Calculated properties

CH4 adsorbed on GaAs(110), with one OH on each top Ga and one H on each top As, coverage 0.74 per nm², intact; HSE06-D3//r2SCAN+rVV10 (remark: not checked against measurements; the surface is metastable, as it has a lower form); binding energy to the surface (negative if bound): -0.16 eV
HF adsorbed on Si-terminated ZrSi2(021) (axes c < a < b); optB88-vdW//rev-vdW-DF2 (remark: the same calculation in rev-vdW-DF2 missed its lab check); ΔE_ads (negative for stable adsorption): -0.46 eV
CH3 adsorbed on Si-terminated NiSi2(111) precovered with 3.5 CH3 per nm², 1.15 nm² cell; r2SCAN+rVV10//rev-vdW-DF2 (remark: the same calculation in rev-vdW-DF2 missed its lab check on clean surfaces); ΔE_ads (negative for stable adsorption): -2.45 eV; adsorption energy penalty vs. the clean surface (positive = weaker binding): 0.26 eV
atomic Cl adsorbed on Si-terminated CoSi2(111) precovered with 5.4 N per nm², 1.12 nm² cell; r2SCAN+rVV10//rev-vdW-DF2 (remark: the same calculation in rev-vdW-DF2 missed its lab check on clean surfaces; the surface itself rearranges; the layer rearranges into a lower form than its reference; may include a further rebuilding of the surface; the layer is metastable); ΔE_ads (negative for stable adsorption): -3.35 eV; adsorption energy penalty vs. the clean surface (positive = weaker binding): 0.02 eV
MgCp2 adsorbed on Si(111), with one Cl on each top Si atom, coverage 0.87 per nm², intact; ωB97M-V//r2SCAN+rVV10 (remark: not checked against measurements); binding energy to the surface (negative if bound): -0.47 eV
Sn[N(CH3)2]4 on the clean Al(111) surface, coverage 0.91 per nm², intact; r2SCAN+rVV10 (remark: this method missed its lab check; partly dissociated, with a bond stretched by over 18%; at best metastable, as a reacted form is lower in r2SCAN+rVV10); binding energy to the surface (negative if bound): -2.83 eV
O2 adsorbed on Ir(211) with a precoverage of 1.8 CH2CHCH2 nm⁻², 1.09 nm² cell; optB88-vdW//rev-vdW-DF2 (remark: the same calculation in rev-vdW-DF2 missed its lab check on clean surfaces); ΔE_ads (negative for stable adsorption): -2.64 eV
SiH3CH3 adsorbed on Si-terminated IrSi(011) (axes b < a < c) precovered with 8.9 CH3 per nm², 1.57 nm² cell; rev-vdW-DF2 (remark: this method missed its lab check on clean surfaces; the layer rearranges into a lower form than its reference); ΔE_ads (negative for stable adsorption): -0.25 eV